Computed values

Crystal	Space group	Case	Functional	Remark	Result
t-phase ZrO2 (space group P42/nmc) with 12.5 cation% Al and 6.25 cation% Mo	-	relaxed lattice parameters and positions (zero stress), one Zr26Al4Mo2O64 SQS, no configurational averaging	HSE06 hybrid DFT	the same calculation in r2SCAN+rVV10 missed its lab check; the tetragonal cell is distorted, and is tetragonal only on average	mean static permittivity (at fixed strain) 29.4; lowest principal static permittivity (at fixed strain) 18.9; middle principal static permittivity (at fixed strain) 30.6; highest principal static permittivity (at fixed strain) 38.8
F-covered monoclinic HfO2(-111), 18.3 F atoms/nm²	-	reaction Hf* + F* + Al(CH3)3(g) → Hf(CH3)* + AlF(CH3)2(g) at a top Hf atom (originally bonded to already come out onto the surface, 6.3 Å from its site, and has 6 F), restructured surface, 1.31 nm² supercell	ωB97M-V//r2SCAN+rVV10	not checked against measurements; the surface has many rebuilt forms, and lower ones may exist; the surface is metastable, as it has a lower form	reaction energy of the ligand's uptake 0.20 eV
gaseous Rh(Me-amd)⁻	-	quartet, anion of: (N,N'-dimethylacetamidinato)rhodium	ωB97M-V//ωB97X-D3(BJ)	the doublet is spin-contaminated, so the true gap may differ much; a ground state's spin is unsure	electronic energy of the doublet relative to the quartet -0.03 eV
sinoite (disilicon dinitride oxide)	-	(O_N + V_Si) complex, charge -2, spin 1/2, about C1 symmetry, nucleus: O with 2 Si at 1.63 to 1.67 Å, 2.63 Å from the atom with the most spin	DD-PBE0 on HSE06 geometries	-	isotropic ¹⁷O hyperfine coupling a -2.47 MHz; axial ¹⁷O hyperfine coupling b (A∥ = a + 2b) -2.10 MHz; quadrupole coupling eQVzz/h of ¹⁷O -5.99 MHz; net spin on the atom (in its Voronoi cell) 0.009 electrons
gas-phase reaction between SiH3CH3 and OH yielding SiH2CH3 and H2O by abstraction	-	-	ωB97M-V on a saddle from the learned potential OrbMol-v2	not checked against measurements; DFT didn't confirm this saddle	transition-state electronic energy relative to the separated reactants (doublet path) -7.9 kJ/mol
Zr	P63/mmc	I2 stacking fault on (0001), under 2% tensile biaxial strain in the plane	PBEsol on r2SCAN geometries	not checked against measurements	fault energy 225 mJ/m²
silver at the coincidence-lattice interface of molybdenum (110) with the aluminum-terminated (0001) face of α-phase Al2O3	-	area per solute 0.77 nm², supercell with 11:4 surface cells, rotation angle 7.1°, in-plane strains in Al2O3 of 2.4% and -3.9%	RPBE	not checked against measurements; an idealized interface, with no sites tried inside the Al2O3; the cell's two interfaces act on each other across the thin layer	segregation energy from a substitutional site in bulk Mo (negative if bound) (most stable site) -1.30 eV
an isolated pair of neutral V and Cr atoms	-	lowest electronic state found, head-on collision, by centre-of-mass energy	scalar-relativistic CCSD(T)	not checked against measurements	distance of closest approach (at 30 eV) 1.077 Å; distance of closest approach (at 100 eV) 0.873 Å; distance of closest approach (at 300 eV) 0.688 Å; distance of closest approach (at 1000 eV) 0.505 Å; distance of closest approach (at 3000 eV) 0.3379 Å
indium gallium zinc oxide (ZnInGaO4)	R3m	As_Zn defect, ordered structure, charge state +1, phonon-carrier scattering neglected, defect concentration 1×10²⁰ cm⁻³, directionally averaged	r2SCAN + T-matrix and Boltzmann transport	this method missed its lab check on dopants that give free carriers; the defect's scattering is probably a little low; the real, disordered material conducts heat much less well; probably a little high, from the phonon mesh	reduction of the lattice thermal conductivity at 300 K 29 %; added thermal resistivity at 300 K 17 m K/kW
conversion of MoCl4* and H* into MoCl3* and HCl* over the silicon-terminated (10-11) facet of hexagonal MoSi2	-	-	harmonic transition-state theory on rev-vdW-DF2	this method missed its lab check on barriers; the surface itself rearranges; the saddle is only one stage's, and another may be higher; DFT didn't follow the whole path	log10 of the forward rate constant in s⁻¹ (200 °C, per site at unit coverages) 1.3; log10 of the forward rate constant in s⁻¹ (300 °C, per site at unit coverages) 3.3; log10 of the forward rate constant in s⁻¹ (400 °C, per site at unit coverages) 4.7; log10 of the backward rate constant in s⁻¹ (300 °C, per site at unit coverages) 5.8
gas-phase ion-pair formation e⁻ + Si(OMe)3(OAc) → Si(OMe)3⁺ + OAc⁻ + e⁻	-	-	ωB97M-V//ωB97X-D3(BJ)	not checked against measurements	thermochemical threshold energy at 0 K 8.27 eV
gas-phase dissociative ionization e⁻ + MoMeF → MoF⁺ + CH3 + 2 e⁻	-	-	CCSD(T)//ωB97X-D3(BJ)	not checked against measurements	thermochemical threshold energy at 0 K 10.43 eV
otherwise hydrogen-covered silicon (001)-(2×1) surface	-	reaction SiH2Cl2(g) → SiH2Cl* + Cl* (dissociative adsorption) at neighbouring atoms of two dimers in one row (bare Ge and bare Ge), surface cell area 2.36 nm²	RPBE//r2SCAN+rVV10	not checked against measurements	adsorption energy before reaction (negative if bound) 0.04 eV; reaction energy (from the separated reactants to the product) -1.06 eV
gas-phase dissociative electron attachment e⁻ + BBr3(OMe2) → BBr3⁻ + Me2O	-	-	ωB97M-V//ωB97X-D3(BJ)	not checked against measurements	thermochemical threshold energy at 0 K -0.18 eV
reaction TaI* + H* → Ta* + HI* on N-terminated ε-TaN(10-11)	-	-	rev-vdW-DF2	this method missed its lab check; no saddle, and the path may rise further	energy of the proposed path's top above the separately adsorbed reactants 3.47 eV
Cl⁻ + WSCl⁺ ion-pair channel of gas-phase WSCl2 under electron impact	-	-	ωB97M-V//ωB97X-D3(BJ)	not checked against measurements; a ground state's spin is unsure	thermochemical threshold energy at 0 K 9.25 eV
4H-silicon carbide	-	(P_Si + V_C) complex, 4H, q = -1, sites: C (4 Si at 1.89 Å) and Si (4 C at 1.89–1.90 Å)	r2SCAN meta-GGA	the vacancy's electrons may be shared out unevenly	Bader charge of Si (mean over 2 atoms 3.2 Å from the defect's centre) 2.71 e; Bader charge of C (mean over 2 atoms 3.3 Å from the defect's centre) -2.75 e; Bader charge of Si (one atom 3.7 Å from the defect's centre) 2.74 e; Bader charge of C (one atom 3.9 Å from the defect's centre) -2.71 e; Bader charge of C (mean over 2 atoms 4.0 Å from the defect's centre) -2.75 e; Bader charge of Si (one atom 4.5 Å from the defect's centre) 2.73 e
near-interface oxygen vacancy in a-Al2O3/a-InGaZn4O7	-	4-coordinated site (all Al) in amorphous Al2O3, 3.9 Å away from interface 2	HSE06 hybrid DFT	one site in one model; one charge is only metastable; a nearby site is lower; a lower state of another sort isn't counted; a lower structure may be missing; this method missed its lab check	transition level above valence band of amorphous InGaZn4O7 (+2/+1) 4.19 eV; transition level below conduction band of amorphous InGaZn4O7 (+2/+1) -1.72 eV; transition level above valence band of amorphous Al2O3 (+2/+1) 4.07 eV; transition level below conduction band of amorphous Al2O3 (+2/+1) 1.36 eV; transition level above valence band of amorphous InGaZn4O7 (+2/0) 3.86 eV; transition level below conduction band of amorphous InGaZn4O7 (+2/0) -1.39 eV
a-Si3N4 with an areal density of 4.3 per nm² for NH2 and 4.3 per nm² for NH	-	reaction Ru(PhEt)(Et-chd) → Ru(PhEt)* + Et-chd (Ru(PhEt)(Et-chd) = (1-ethyl-1,4-cyclohexadiene)(ethylbenzene)ruthenium) at a full inhibitor layer of acetic acid (bound by AcOH + NH2* → C2H3O2* + NH3; 4.3 per nm²), less one molecule per cell,, in-plane cell area 1.16 nm², pressure of the gas 10 Pa	transition-state theory on optB88-vdW//r2SCAN+rVV10	not checked against measurements; crowded by its periodic images; from a constrained structure, not a true saddle; its edge-sharing tetrahedra may be unusually reactive; one patch of a glass that a learned potential made; the slab has a lower form; with estimated vibrations	Arrhenius activation energy of the reaction from the adsorbed state (250 °C) 1.99 eV; log10 of the rate constant of the reaction from the adsorbed state in s⁻¹ (250 °C) -3.2
α-cristobalite SiO2(101) with 4.9 single silanols per nm²	-	reaction Hf-O-H* + HfCl4 → Hf-O-HfCl3* + HCl (next cycle's ligand exchange; following O-H* + HfCl4 → O-HfCl3* + HCl and then O-HfCl3* + H2O → O-HfCl2(OH)* + HCl and then O-HfCl2(OH)* + H2O → O-HfCl(OH)2* + HCl and then O-HfCl(OH)2* + H2O → O-Hf(OH)3* + HCl; the grafted Hf is bonded to one O and one OH of the surface), 1.63 nm² cell	rev-vdW-DF2//r2SCAN+rVV10	r2SCAN+rVV10 missed its lab check on barriers; a lower path may exist	activation barrier (from the adsorbed state) 1.15 eV; transition-state energy (relative to the separated reactants) -0.53 eV; reverse barrier (from the adsorbed products) 0.11 eV; overall barrier (largest rise from any state to a later one, desorption included) 1.15 eV
gaseous C2H5	-	name: ethyl radical	r2SCAN-D4//ωB97X-D3(BJ)	-	adiabatic ionization energy 8.29 eV
O dangling bond (backed by one Si) with added H near the interface of SiO2 on Si0.75Ge0.25(001) strained to Si	-	5.4 Å into the a-SiO2 from interface 1	r2SCAN meta-GGA	one site in one model; a lower structure may be missing; the same calculation in HSE06 missed its lab check	binding energy (positive if bound) relative to interstitial H 5.4 Å into the amorphous SiO2 (Fermi level at the VBM of Si0.75Ge0.25) 4.14 eV; binding energy (positive if bound) relative to interstitial H 5.4 Å into the amorphous SiO2 (Fermi level at mid-gap of Si0.75Ge0.25) 3.97 eV; binding energy (positive if bound) relative to interstitial H 5.4 Å into the amorphous SiO2 (Fermi level at the CBM of Si0.75Ge0.25) 3.40 eV
C₅H₅N on bare Ti(0001)	-	molecular adsorption, coverage 0.84 nm⁻²	r2SCAN+rVV10	this method missed its lab check; the slab's magnetism is unchecked; the slab's magnetism is probably much exaggerated	adsorption energy (negative if bound) -5.21 eV
the gas-phase dissociation Se(OH)2 → Se(OH) + OH	-	-	PBE0-D3(BJ)//ωB97X-D3(BJ)	not checked against measurements	bond dissociation energy at 0 K 2.80 eV